Calculated properties

Task: estimate the r²SCAN+rVV10 for the defects, against the other code's G0W0 band edges result for ZnMoTeO6 (P2_12_12).
Answer: p-type pinning level above the G0W0 valence band edge 1.79 eV and depth of the n-type pinning level below the G₀W₀ quasiparticle CBM 0.94 eV

Q: What does r²SCAN for the defects, against the other code's G0W0 band edges give for Na2BaTa2O7 (I4/mmm)?
A: The p-type pinning level above the G0W0 valence band edge is 2.23 eV.

Task: estimate the r²SCAN+rVV10 for the defects, against the other code's G0W0 band edges result for Zn2AlO2N (Cmc2_1).
Answer: p-type pinning level above the G0W0 valence band edge 2.49 eV and depth of the n-type pinning level below the G₀W₀ quasiparticle CBM 0.31 eV

Q: What does r²SCAN for the defects, against the other code's G0W0 band edges give for kyawthuite (BiSbO4) (C2/c)?
A: The p-type pinning level above the G0W0 valence band edge is 1.53 eV and the depth of the n-type pinning level below the G₀W₀ quasiparticle CBM is 0.14 eV.

Task: estimate the r²SCAN+rVV10 for the defects, against the other code's G0W0 band edges result for Cs2O2 (Immm).
Answer: p-type pinning level above the G0W0 valence band edge 0.32 eV and depth of the n-type pinning level below the G₀W₀ quasiparticle CBM 1.15 eV

Task: estimate the r²SCAN+rVV10 for the defects, against the other code's G0W0 band edges result for NaInO2 (R-3m).
Answer: p-type pinning level above the G0W0 valence band edge 1.29 eV and depth of the n-type pinning level below the G₀W₀ quasiparticle CBM -0.58 eV

Q: What does r²SCAN for the defects, against the other code's G0W0 band edges give for Na2GeO3 (Cmc2_1)?
A: The p-type pinning level above the G0W0 valence band edge is 1.83 eV and the depth of the n-type pinning level below the G₀W₀ quasiparticle CBM is -0.02 eV.

Task: estimate the r²SCAN for the defects, against the other code's G0W0 band edges result for In4Sn3O12 (P-1).
Answer: p-type pinning level above the G0W0 valence band edge 2.59 eV and depth of the n-type pinning level below the G₀W₀ quasiparticle CBM -0.77 eV

Q: What does r²SCAN for the defects, against the other code's G0W0 band edges give for forsterite (Mg2SiO4)?
A: The p-type pinning level above the G0W0 valence band edge is 1.97 eV and the depth of the n-type pinning level below the G₀W₀ quasiparticle CBM is 1.17 eV.

Task: estimate the r²SCAN for the defects, against the other code's G0W0 band edges result for layered LiNbO2.
Answer: p-type pinning level above the G0W0 valence band edge -0.79 eV and depth of the n-type pinning level below the G₀W₀ quasiparticle CBM 0.24 eV